An inhibitor layer of trimethylamine (bound by NMe3 → C3H8N* + ½ H2) on bare W(110) (1.48 nm² cell) was studied in rev-vdW-DF2//r²SCAN+rVV10 (remark: r2SCAN+rVV10 missed its lab check on layers' densities and losses; its electronic state is in doubt), where its saturation density of molecules, until sites are exhausted or further molecules bind over 1.2 eV more weakly than the first equals 3.4 molecules per nm².
An inhibitor layer of butanethiol (bound by BuSH → C4H9S* + ½ H2) on bare Mo(110) surface (1.54 nm² periodic slab model) was studied in r²SCAN+rVV10 (remark: this method missed its lab check on layers' densities and losses), where its saturation density of molecules, until sites are exhausted or further molecules bind over 2.0 eV more weakly than the first equals 5.9 molecules per nm².